Simulation summary

Compound, Symmetry, Case, Method, Remark, Substitution energy [eV]
Pd2NiZn, #225, "Ag_Pd center, sublattice concentration 1/16", r2SCAN meta-GGA, "doubtful: the cells may be in different spin or electronic states, so their differences needn't come from the stated change", 0.63
Sn4S3Se2Te3, #8, "Fe_Sn center (next to 3 S, 2 Se and 1 Te), sublattice concentration 1/8", MACE-MPA-0 (machine-learned potential), -, -0.19
La3Cu, #62, "Lu_La center (15-fold site), sublattice concentration 1/24", WC, doubtful: it includes the strain energy of another functional's geometry, 0.05
WAl5, #182, "Mg_W center, sublattice concentration 1/8", DFT (PBEsol), -, 2.05
U2Ru2Sn, #127, "Bi_Sn center, sublattice concentration 1/6", HSE06 hybrid DFT, doubtful: it includes the strain energy of another functional's geometry, 0.70
Nb4VRu, #123, "Cu_Ru center, sublattice concentration 1/4", DFT (PBEsol), -, 1.58
La5Ag4Al, #123, "Tl_Al center, sublattice concentration 1/4", BEEF-vdW, doubtful: it includes the strain energy of another functional's geometry, 0.11
SiBiTe3, -, "Sn_Bi center in a sheet, sublattice concentration 1/6", r2SCAN+rVV10, doubtful: it includes the strain energy of another functional's geometry, 0.28